Simulation summary

Task: estimate the r2SCAN+rVV10 result for monoclinic K₂MgHf₂Te₆ (potassium magnesium hafnium telluride) [C2/m, No. 12].
Answer: field gradient Vzz (K) -1.13 ×10²¹ V/m², field gradient's asymmetry (K) 0.03, quadrupole coupling size (K) 1.64 MHz, highest NQR line (K) 0.822 MHz, field gradient Vzz (Mg) -0.30 ×10²¹ V/m² and field gradient's asymmetry (Mg) 0.05

Task: estimate the DFT (r2SCAN) result for MgCu2Ga4 [C2/m].
Answer: unscreened plasma energy of free electrons 6.90 eV, least unscreened plasma energy over polarisations 6.01 eV, lowest plasmon 13.83 eV, plasmonic quality −ε1/ε2 at 633 nm 0.66, sunlight absorbed by an opaque piece 24 % and daylight through a 10 nm film 12 %

Task: estimate the DFT (r2SCAN) result for Fe3Ni4Pt [Pmma].
Answer: mean Bader charge (Fe) 0.46 e, mean Bader charge (Ni) -0.13 e and mean Bader charge (Pt) -0.88 e

Q: What does hybrid DFT (HSE06) give for trigonal Ba₂Mn₂F₁₁ (barium manganese fluoride) [P3₂, No. 145]?
A: The sizes of the largest moments within atomic spheres (Mn) is 3.23 μB.

Q: What does DFT (r2SCAN) give for cubic MoCrMn₄ intermetallic [F-43m, No. 216]?
A: The log moment slope with log volume is 1.46 and the hydrostatic bulk modulus is 88.3 GPa.

Q: What does DFT (r2SCAN) give for MnRhSn [P63/mmc]?
A: The interband ε2 (3 eV) is 10 and the interband ε2 (5 eV) is 8.9.

Q: What does hybrid DFT (HSE06) give for cubic Eu₂RuH₆ (europium ruthenium hydride) [Fm-3m, No. 225]?
A: The calculated least direct gap is 1.88 eV.

Task: estimate the DFT (r2SCAN) result for orthorhombic YZn intermetallic [Cmcm, No. 63].
Answer: electrons per atom (filled shells, Y 4d) 2.4, band centre from the Fermi level (filled shells, Y 4d) -1.38 eV, electrons per atom (filled shells, Zn 3d) 9.9 and band centre from the Fermi level (filled shells, Zn 3d) -7.14 eV

Q: What does r2SCAN shifted to the HSE06 gap give for Rb3NpTi2O8 [P-3m1]?
A: The refractive index at long wavelengths is 1.83, the electronic permittivity is 3.35, the refractive index at 589 nm is 1.87, the birefringence at long wavelengths is 0.058, the birefringence at 589 nm is 0.057 and the Abbe number is 28.

Task: estimate the r2SCAN+rVV10 result for orthorhombic KLiThSe₃ (potassium lithium thorium selenide) [Cmcm, No. 63].
Answer: band centre from the valence band top (filled shells, Se 4p) -1.18 eV

Q: What does DFT (r2SCAN) give for monoclinic Sc₂Cr₂C₃ (scandium chromium carbide) [C2/m, No. 12]?
A: The magnetic moment is 0.00 μB/atom.

Task: estimate the r2SCAN+rVV10 result for CsRb2Bi2Cl9 [P-3m1].
Answer: nearest neighbours (Bi–Cl) 2.58 Å, nearest neighbours (Rb–Cl) 3.60 Å and nearest neighbours (Cs–Cl) 3.74 Å

Task: estimate the r2SCAN+rVV10 result for orthorhombic Cs₂CrTiS₄ (cesium chromium titanium sulfide) [Fddd, No. 70].
Answer: volume 30.8 Å³/atom

Task: estimate the r2SCAN+rVV10 result for monoclinic CaLa₂ScTe₄ (calcium lanthanum scandium telluride) [P2/m, No. 10].
Answer: absorption of a small sphere in water (400 to 700 nm) 10 μm²/μm³ and absorption of a small sphere in water (700 to 1350 nm) 25 μm²/μm³

Q: What does r2SCAN+U shifted to the HSE06 gap give for tetragonal Ba₂LaCr₂TaO₈ [P4/mmm, No. 123]?
A: The calculated onset above band gap is 2.01 eV, the onset of direct absorption at 10 per μm is 3.34 eV, the direct absorption at 589 nm is 0.017 per μm and the efficiency of an ideal solar cell 0.5 μm thick by direct absorption is 1.4 %.

Q: What does DFT (r2SCAN) give for monoclinic Ca₂GaSn₂ intermetallic [C2/m, No. 12]?
A: The elastic constant (C44) is 22.9 GPa, the elastic constant (C55) is 24.8 GPa, the elastic constant (C66) is 12.0 GPa, the elastic constant (C15) is -1.0 GPa, the elastic constant (C25) is 3.3 GPa and the elastic constant (C35) is 1.1 GPa.

Task: estimate the r2SCAN+rVV10 result for monoclinic Rb₂CaSnBr₆ (rubidium calcium tin bromide) [P2₁/c, No. 14].
Answer: nearest neighbours (Ca–Br) 2.86 Å, nearest neighbours (Sn–Br) 2.94 Å and nearest neighbours (Rb–Br) 3.40 Å

Q: What does r2SCAN+rVV10 give for C9H6BrNO [C2/c]?
A: The mean Bader charge (C) is 0.18 e, the mean Bader charge (H) is 0.17 e, the mean Bader charge (O) is -1.23 e, the mean Bader charge (N) is -1.32 e and the mean Bader charge (Br) is -0.08 e.

Q: What does hybrid DFT (HSE06) give for Tl2VBr2Cl4 [C2/m]?
A: The calculated least direct gap is 1.73 eV and the calculated band gap with spin-orbit coupling is 1.48 eV.

Q: What does DFT (r2SCAN) give for tetragonal Ni₂GaSi (nickel gallium silicide) [P4/mmm, No. 123]?
A: The mean Bader charge (Ni) is -0.43 e, the mean Bader charge (Ga) is 0.30 e and the mean Bader charge (Si) is 0.57 e.

Task: estimate the r2SCAN+rVV10 result for rhombohedral K₂HgPaI₆ (potassium mercury protactinium iodide) [R3, No. 146].
Answer: magnetic moment 0.10 μB/atom

Task: estimate the DFT (r2SCAN) result for sternbergite (AgFe2S3) [Cmce].
Answer: electron effective mass 1.30 m_e

Q: What does DFT (r2SCAN) give for CsInF4·2H2O [C2/c]?
A: The field gradient Vzz (Cs) is 4.69 ×10²¹ V/m², the field gradient's asymmetry (Cs) is 0.46, the quadrupole coupling size (Cs) is 0.389 MHz, the highest NQR line (Cs) is 0.082 MHz, the field gradient Vzz (In) is 2.74 ×10²¹ V/m² and the field gradient's asymmetry (In) is 0.47.

Task: estimate the DFT (r2SCAN) result for monoclinic Ag₃Au₄Al₂ intermetallic [C2/m, No. 12].
Answer: mean Bader charge (Ag) -0.05 e, mean Bader charge (Au) -0.84 e and mean Bader charge (Al) 1.76 e